trigonal RbGeIO6 (P312) was studied in r2SCAN, where its average on-site force constant of Rb equals 37 N/m, its average on-site force constant of Ge equals 432 N/m, its average on-site force constant of I equals 892 N/m and its average on-site force constant of O equals 255 N/m.

orthorhombic ZnGa2O4 (zinc gallium oxide) (Imma) was studied in r2SCAN, where its average on-site force constant of Zn equals 180 N/m, its average on-site force constant of Ga equals 294 N/m and its average on-site force constant of O equals 226 N/m.

Remeika phase Ca3Co4Sn13 was studied in r2SCAN, where its average on-site force constant of Ca equals 58 N/m, its average on-site force constant of Co equals 131 N/m and its average on-site force constant of Sn equals 86 N/m.

Within r2SCAN, trigonal LaHfTaO6 (lanthanum hafnium tantalum oxide) (P-31c) is found to have an average on-site force constant of La of 138 N/m, an average on-site force constant of Hf of 388 N/m, an average on-site force constant of Ta of 493 N/m and an average on-site force constant of O of 206 N/m.

triclinic SnBSe3 (P1) was studied in r²SCAN+rVV10, where its average on-site force constant of Sn equals 81 N/m, its average on-site force constant of B equals 204 N/m and its average on-site force constant of Se equals 143 N/m.

Within r2SCAN, LiNb2O5 (Cmcm) is found to have an average on-site force constant of Li of 43 N/m, an average on-site force constant of Nb of 460 N/m and an average on-site force constant of O of 203 N/m.

trigonal Ba5Nb4O15 (barium niobium oxide) (P-3m1) was studied in r2SCAN, where its average on-site force constant of Ba equals 107 N/m, its average on-site force constant of Nb equals 509 N/m and its average on-site force constant of O equals 184 N/m.

Within r2SCAN, popovite (Cu5O2(AsO4)2) is found to have an average on-site force constant of Cu of 197 N/m, an average on-site force constant of As of 721 N/m and an average on-site force constant of O of 245 N/m.

triclinic BaCu2SiSe3S (P1) was studied in r²SCAN+rVV10, where its average on-site force constant of Ba equals 66 N/m, its average on-site force constant of Cu equals 64 N/m, its average on-site force constant of Si equals 250 N/m, its average on-site force constant of Se equals 135 N/m and its average on-site force constant of S equals 138 N/m.

Within r2SCAN, tetragonal Ba3In2O6 (barium indium oxide) (I4/mmm) is found to have an average on-site force constant of Ba of 97 N/m, an average on-site force constant of In of 283 N/m and an average on-site force constant of O of 124 N/m.

bixbyite In2O3 (Ia-3) was studied in r2SCAN, where its average on-site force constant of In equals 260 N/m and its average on-site force constant of O equals 187 N/m.

Within r²SCAN+rVV10, Cu2HgGeTe3S (Cm) is found to have an average on-site force constant of Cu of 68 N/m, an average on-site force constant of Hg of 63 N/m, an average on-site force constant of Ge of 163 N/m, an average on-site force constant of Te of 124 N/m and an average on-site force constant of S of 130 N/m.